Computed values

NiSi (Pnma, orthorhombic), Ir randomly substituted for Ni, 3.1 defects per 100 lattice sites, i.e. 6% of the Ni sublattice
functional: DFT-PBEsol
RMS atomic displacement from lattice sites: 0.04 angstrom
largest principal strain against the perfect crystal at equal volume, in any cell, uncertain by up to 2 points: 0.8 %

Al (Fm-3m), randomly placed Br atoms on Al sites, 5.8 per 100 lattice sites
functional: DFT-PBEsol
remark: the lattice partly rebuilt itself on relaxing; a cell changed shape, which a film might not allow
RMS atomic displacement from lattice sites: 0.46 angstrom
largest principal strain against the perfect crystal at equal volume, in any cell, uncertain by up to 2 points: 8.8 %

Si2V (P6_222, hexagonal), anti-site disordering, S = 0.76, where S = 1 is full order and S = 0 a random alloy, magnetic moments started ferromagnetic
functional: DFT-PBEsol
RMS atomic displacement from lattice sites: 0.20 angstrom
largest principal strain against the perfect crystal at equal volume, in any cell, uncertain by up to 2 points: 1.1 %

Ru (P6_3/mmc, hexagonal), W randomly substituted for Ru, 6.2 defects per 100 lattice sites
functional: DFT-PBEsol
RMS atomic displacement from lattice sites: 0.02 angstrom
largest principal strain against the perfect crystal at equal volume, in any cell, uncertain by up to 2 points: 0.1 %

Rh (Fm-3m, cubic), Ge randomly substituted for Rh, 2.9 defects per 100 lattice sites
functional: DFT-PBEsol
RMS atomic displacement from lattice sites: 0.02 angstrom
largest principal strain against the perfect crystal at equal volume, in any cell, uncertain by up to 2 points: 0.2 %